Relaxed structures from a DFT study of interstitial H at the coincidence interface of IrAl(110) with O-terminated α-quartz SiO2(0001)

They can include metastable forms and reference structures, such as a clean host or a free molecule. Learned potentials proposed many of the starting structures, and made any amorphous part.

A slab (Al63HIr63O72Si30), relaxed in r2SCAN with the first 38 atoms held:
229
Lattice="0 8.4671 0 -14.9678 0 0 0 0 37.18" pbc="T T F"
Si -12.215 1.579 15.008
Si -9.733 5.807 15.061
Si -14.733 5.739 15.227
Si -7.29 1.727 15.259
Si -2.18 1.705 15.303
Si -4.706 5.992 15.285
O -13.592 0.952 15.493
O -0.994 4.904 15.822
O -10.976 5.304 15.922
O -5.91 1.82 16.134
O -8.476 5.984 16.102
O -3.346 6.146 16.165
O -8.473 1.477 16.342
O -11.264 1.665 16.34
O -3.3 1.253 16.43
O -0.937 1.65 16.403
O -5.817 5.534 16.43
O -13.713 5.913 16.502
Al -14.182 0.908 17.114
Al -2.096 5.154 17.146
Al -4.886 0.878 17.309
Al -7.585 5.045 17.321
Al -10.785 0.637 17.728
Al -10.874 5.057 17.655
Al -1.925 0.715 17.847
Al -7.863 0.76 17.882
Al -13.788 4.834 17.921
Ir -12.205 2.905 18.034
Al -4.857 4.988 17.969
Ir -9.213 7.127 18.039
Ir -6.293 2.949 18.109
Ir -0.476 2.998 18.096
Ir -9.199 3.079 18.081
Ir -3.297 3.081 18.127
Ir -3.395 7.19 18.108
Ir -12.468 7.272 18.088
Ir -6.241 7.305 18.103
Ir -0.278 7.27 18.103
O -8.783 2.973 6.513
O -11.352 7.251 6.541
O -6.068 7.252 6.508
O -13.94 2.916 6.645
O -3.561 3.074 6.628
O -1.344 7.323 6.62
O -4.602 2.25 7.548
O -7.073 6.504 7.527
O -12.173 6.41 7.649
O -2.258 6.452 7.624
O -9.66 2.239 7.653
O -14.81 2.133 7.756
Si -8.688 3.485 8.043
Si -11.265 7.683 8.097
Si -6.127 7.718 8.054
Si -13.86 3.382 8.192
Si -3.712 3.448 8.193
Si -1.346 7.671 8.199
O -6.766 0.637 8.503
O -9.306 4.871 8.517
O -11.973 0.528 8.653
O -14.52 4.741 8.697
O -4.416 4.79 8.687
O -2.05 0.508 8.784
O -7.416 3.151 8.98
O -9.954 7.381 8.992
O -12.584 3.053 9.119
O -4.961 7.348 9.106
O -0.109 7.289 9.159
O -2.581 3.051 9.275
Si -6.921 1.76 9.643
Si -9.426 6.001 9.657
Si -12.031 1.679 9.778
Si -14.523 5.913 9.803
Si -4.469 5.965 9.784
Si -2.072 1.652 9.913
O -10.563 1.951 10.393
O -5.516 2.028 10.406
O -13.038 6.184 10.37
O -3.012 6.207 10.444
O -7.994 6.26 10.369
O -0.61 1.883 10.552
O -8.013 1.249 10.715
O -10.498 5.494 10.756
O -13.053 1.204 10.945
O -0.546 5.468 11.015
O -5.508 5.553 10.955
O -3.106 1.202 11.083
Si -9.444 1.413 11.432
Si -11.936 5.698 11.454
Si -7.003 5.727 11.534
Si -4.59 1.52 11.634
Si -2.014 5.739 11.63
Si -14.475 1.466 11.662
O -9.861 8.438 12.018
O -12.392 4.292 12.091
O -7.499 4.296 12.092
O -5.233 0.206 12.31
O -2.58 4.404 12.344
O -14.942 0.129 12.437
O -9.312 2.476 12.639
O -11.837 6.822 12.607
O -14.356 2.673 12.728
O -1.957 6.904 12.744
O -4.506 2.665 12.774
O -6.984 6.781 12.766
Si -10.816 7.914 13.217
Si -8.435 3.673 13.255
Si -13.299 3.752 13.312
Si -6.14 7.971 13.447
Si -3.546 3.759 13.459
Si -0.987 7.942 13.508
O -11.605 0.706 13.804
O -9.402 4.804 13.839
O -14.095 4.983 13.962
O -7.147 0.54 14.161
O -1.944 0.604 14.17
O -4.499 4.86 14.161
O -12.371 3.077 14.431
O -9.95 7.266 14.4
O -7.51 3.117 14.465
O -2.626 3.065 14.602
O -5.147 7.373 14.591
O -0.203 7.2 14.695
Ir -9.326 0.697 20.05
Al -13.788 2.795 19.976
Al -10.787 2.823 20.024
Al -10.815 7.046 19.96
Al -1.824 7.048 20.03
Ir -12.288 0.703 20.077
Ir -6.333 0.719 20.11
Ir -3.339 0.709 20.081
Ir -0.351 0.744 20.087
Al -7.812 2.835 20.065
Al -4.823 2.811 20.082
Al -1.852 2.844 20.113
Ir -12.31 4.932 20.051
Ir -9.328 4.948 20.082
Ir -6.335 4.946 20.096
Ir -0.329 4.938 20.076
Ir -3.325 4.967 20.133
Al -7.813 7.04 20.059
Al -13.823 7.07 20.1
Al -4.831 7.072 20.112
Al -13.795 0.719 22.127
Al -10.827 0.709 22.132
Al -7.828 0.709 22.142
Al -1.843 0.715 22.132
Al -13.817 4.94 22.125
Al -10.805 4.946 22.129
Al -4.83 0.712 22.161
Ir -12.309 2.831 22.171
Ir -9.318 2.811 22.185
Ir -6.33 2.829 22.209
Ir -3.342 2.83 22.205
Ir -0.33 2.821 22.191
Al -7.835 4.95 22.154
Al -4.834 4.95 22.161
Al -1.826 4.95 22.163
Ir -12.302 7.043 22.174
Ir -9.332 7.066 22.184
Ir -6.333 7.055 22.205
Ir -3.328 7.056 22.214
Ir -0.346 7.069 22.182
Ir -12.309 0.702 24.268
Ir -9.325 0.706 24.285
Ir -6.334 0.7 24.278
Ir -3.334 0.696 24.262
Ir -0.33 0.701 24.253
Al -13.812 2.825 24.285
Al -10.818 2.823 24.283
Al -7.807 2.829 24.303
Al -4.831 2.825 24.318
Al -1.837 2.818 24.293
Ir -12.308 4.935 24.264
Ir -9.319 4.939 24.277
Ir -6.325 4.949 24.295
Ir -3.333 4.929 24.296
Ir -0.344 4.941 24.265
Al -13.808 7.055 24.262
Al -10.828 7.06 24.305
Al -7.834 7.059 24.29
Al -4.821 7.051 24.318
Al -1.836 7.054 24.315
Ir -0.338 2.818 26.348
Al -13.823 0.718 26.394
Al -10.818 0.711 26.428
Al -7.806 0.726 26.412
Al -4.865 0.706 26.389
Al -1.79 0.689 26.375
Ir -12.301 2.826 26.361
Ir -9.306 2.83 26.375
Ir -3.325 2.754 26.374
Ir -6.332 2.859 26.39
Al -13.834 4.929 26.37
Al -1.864 4.931 26.448
Al -10.799 4.955 26.395
Al -7.83 4.95 26.436
Ir -12.357 7.064 26.385
Ir -9.321 7.069 26.387
Ir -6.354 7.065 26.382
Ir -3.33 7.066 26.376
Ir -0.31 7.052 26.357
Al -4.784 4.932 26.47
Ir -3.315 0.614 28.39
Ir -12.325 4.901 28.42
Ir -0.278 4.894 28.439
Ir -9.29 0.721 28.496
Ir -6.286 0.729 28.486
Ir -12.321 0.807 28.489
Ir -0.368 0.805 28.473
Al -10.786 2.844 28.474
Ir -9.367 4.97 28.516
Ir -6.352 4.971 28.5
Ir -3.308 5.211 28.543
Al -10.904 7.081 28.489
Al -13.853 2.82 28.601
Al -4.926 7.09 28.607
Al -7.764 2.844 28.653
Al -7.816 7.09 28.656
Al -1.597 7.079 28.652
Ir -4.677 2.927 28.779
Ir -1.994 2.939 28.765
Ir -13.825 7.151 28.816
H -6.436 5.456 30.028
Al -10.806 0.742 30.37
Al -4.741 1.153 30.419
Al -1.893 1.184 30.435
Al -10.864 4.934 30.447
Al -13.743 5.418 30.43
Al -3.321 3.621 30.688

A slab (Al63Ir63O72Si30), relaxed in r2SCAN with the first 38 atoms held:
228
Lattice="0 8.4671 0 -14.9678 0 0 0 0 37.18" pbc="T T F"
Si -12.215 1.579 15.008
Si -9.733 5.807 15.061
Si -14.733 5.739 15.227
Si -7.29 1.727 15.259
Si -2.18 1.705 15.303
Si -4.706 5.992 15.285
O -13.592 0.952 15.493
O -0.994 4.904 15.822
O -10.976 5.304 15.922
O -5.91 1.82 16.134
O -8.476 5.984 16.102
O -3.346 6.146 16.165
O -8.473 1.477 16.342
O -11.264 1.665 16.34
O -3.3 1.253 16.43
O -0.937 1.65 16.403
O -5.817 5.534 16.43
O -13.713 5.913 16.502
Al -14.182 0.908 17.114
Al -2.096 5.154 17.146
Al -4.886 0.878 17.309
Al -7.585 5.045 17.321
Al -10.785 0.637 17.728
Al -10.874 5.057 17.655
Al -1.925 0.715 17.847
Al -7.863 0.76 17.882
Al -13.788 4.834 17.921
Ir -12.205 2.905 18.034
Al -4.857 4.988 17.969
Ir -9.213 7.127 18.039
Ir -6.293 2.949 18.109
Ir -0.476 2.998 18.096
Ir -9.199 3.079 18.081
Ir -3.297 3.081 18.127
Ir -3.395 7.19 18.108
Ir -12.468 7.272 18.088
Ir -6.241 7.305 18.103
Ir -0.278 7.27 18.103
O -8.784 2.972 6.513
O -11.351 7.25 6.541
O -6.067 7.251 6.508
O -13.94 2.915 6.645
O -3.561 3.073 6.629
O -1.345 7.323 6.62
O -4.603 2.25 7.549
O -7.074 6.503 7.527
O -12.174 6.41 7.648
O -2.26 6.452 7.624
O -9.661 2.237 7.654
O -14.811 2.132 7.755
Si -8.689 3.484 8.044
Si -11.265 7.682 8.097
Si -6.128 7.717 8.054
Si -13.862 3.38 8.192
Si -3.713 3.448 8.193
Si -1.348 7.67 8.2
O -6.767 0.636 8.503
O -9.307 4.869 8.518
O -11.973 0.528 8.653
O -14.522 4.739 8.698
O -4.417 4.789 8.688
O -2.051 0.506 8.786
O -7.417 3.15 8.981
O -9.955 7.38 8.993
O -12.586 3.052 9.12
O -4.962 7.346 9.107
O -0.11 7.288 9.159
O -2.581 3.051 9.275
Si -6.922 1.759 9.643
Si -9.427 6 9.657
Si -12.032 1.678 9.778
Si -14.524 5.911 9.804
Si -4.469 5.964 9.784
Si -2.073 1.652 9.914
O -10.565 1.951 10.395
O -5.517 2.027 10.406
O -13.038 6.183 10.369
O -3.013 6.206 10.444
O -7.995 6.259 10.369
O -0.61 1.883 10.551
O -8.014 1.247 10.715
O -10.499 5.493 10.757
O -13.054 1.201 10.945
O -0.547 5.467 11.016
O -5.509 5.552 10.955
O -3.106 1.203 11.084
Si -9.445 1.412 11.432
Si -11.937 5.698 11.455
Si -7.003 5.726 11.534
Si -4.591 1.52 11.634
Si -2.015 5.738 11.63
Si -14.476 1.465 11.662
O -9.862 8.437 12.018
O -12.393 4.291 12.09
O -7.499 4.296 12.092
O -5.233 0.205 12.31
O -2.581 4.402 12.343
O -14.945 0.128 12.435
O -9.312 2.475 12.64
O -11.839 6.822 12.608
O -14.356 2.671 12.728
O -1.959 6.902 12.745
O -4.508 2.665 12.774
O -6.985 6.781 12.766
Si -10.817 7.913 13.217
Si -8.435 3.672 13.255
Si -13.299 3.752 13.312
Si -6.14 7.971 13.447
Si -3.547 3.758 13.459
Si -0.987 7.941 13.508
O -11.606 0.705 13.804
O -9.403 4.804 13.839
O -14.096 4.983 13.962
O -7.147 0.541 14.161
O -1.944 0.604 14.17
O -4.499 4.86 14.161
O -12.371 3.078 14.431
O -9.95 7.266 14.4
O -7.51 3.117 14.465
O -2.626 3.065 14.602
O -5.148 7.373 14.592
O -0.203 7.2 14.694
Ir -9.326 0.698 20.049
Al -13.787 2.796 19.977
Al -10.788 2.824 20.024
Al -10.815 7.046 19.961
Al -1.823 7.049 20.03
Ir -12.288 0.704 20.078
Ir -6.332 0.72 20.107
Ir -3.338 0.71 20.08
Ir -0.349 0.745 20.088
Al -7.813 2.836 20.064
Al -4.821 2.812 20.081
Al -1.85 2.845 20.113
Ir -12.31 4.933 20.052
Ir -9.329 4.949 20.081
Ir -6.334 4.947 20.095
Ir -0.327 4.939 20.078
Ir -3.323 4.968 20.132
Al -7.813 7.041 20.058
Al -13.822 7.071 20.101
Al -4.829 7.073 20.111
Al -13.794 0.72 22.128
Al -10.828 0.709 22.133
Al -7.829 0.71 22.139
Al -1.841 0.716 22.132
Al -13.816 4.942 22.128
Al -10.803 4.947 22.131
Al -4.828 0.713 22.158
Ir -12.308 2.832 22.172
Ir -9.319 2.812 22.183
Ir -6.33 2.83 22.203
Ir -3.339 2.831 22.202
Ir -0.328 2.823 22.192
Al -7.835 4.951 22.153
Al -4.831 4.951 22.159
Al -1.825 4.951 22.165
Ir -12.301 7.044 22.176
Ir -9.332 7.067 22.183
Ir -6.332 7.056 22.201
Ir -3.326 7.057 22.212
Ir -0.345 7.071 22.183
Ir -12.308 0.704 24.271
Ir -9.326 0.706 24.282
Ir -6.336 0.698 24.264
Ir -3.331 0.696 24.257
Ir -0.329 0.703 24.255
Al -13.811 2.827 24.289
Al -10.817 2.824 24.285
Al -7.809 2.83 24.295
Al -4.828 2.825 24.305
Al -1.835 2.82 24.292
Ir -12.306 4.937 24.267
Ir -9.316 4.939 24.278
Ir -3.333 4.929 24.297
Ir -0.344 4.943 24.269
Ir -6.322 4.951 24.295
Al -13.807 7.056 24.264
Al -10.825 7.06 24.308
Al -7.832 7.059 24.289
Al -4.82 7.053 24.317
Al -1.837 7.054 24.317
Al -13.826 0.721 26.4
Al -10.815 0.713 26.429
Al -7.812 0.716 26.407
Al -4.863 0.693 26.384
Al -1.792 0.689 26.375
Ir -3.33 2.747 26.368
Ir -12.299 2.83 26.364
Ir -9.3 2.83 26.373
Ir -6.328 2.804 26.361
Ir -0.339 2.823 26.35
Al -13.831 4.932 26.375
Al -7.797 4.942 26.436
Al -10.788 4.954 26.4
Ir -12.355 7.067 26.387
Ir -9.316 7.066 26.388
Ir -6.356 7.078 26.379
Ir -3.331 7.07 26.376
Ir -0.311 7.053 26.357
Al -4.804 4.928 26.459
Al -1.876 4.931 26.46
Ir -3.326 0.627 28.39
Ir -12.313 4.911 28.423
Ir -0.276 4.899 28.44
Ir -6.318 4.997 28.437
Ir -9.287 0.723 28.494
Ir -12.32 0.81 28.49
Ir -6.298 0.75 28.483
Ir -0.381 0.821 28.478
Al -10.775 2.851 28.476
Ir -9.329 4.972 28.519
Al -10.888 7.084 28.482
Al -13.848 2.827 28.602
Al -7.758 2.865 28.648
Ir -3.338 5.242 28.553
Al -4.95 7.116 28.64
Al -7.804 7.086 28.697
Al -1.599 7.09 28.651
Ir -4.693 2.957 28.755
Ir -2.012 2.958 28.757
Ir -13.834 7.16 28.812
Al -10.802 0.729 30.367
Al -4.765 1.186 30.419
Al -1.923 1.206 30.431
Al -10.833 4.96 30.445
Al -13.734 5.432 30.427
Al -3.358 3.658 30.668
